Simulation summary

* Sc4In3N7 in I4/mmm, #139, P = 6 GPa: r2SCAN relative volume variation -2.780 %
* LiBSe2 in I-42d, -1.5% uniaxial strain along [001], other dimensions held: rSCAN mh* (harmonic average over directions) 0.384 m_0, optical transition energy (median) 6.392 eV, energy relative to the unstrained structure 0.934 meV/atom, longitudinal stress in uniaxial tension (+) or compression (−) -1.102 GPa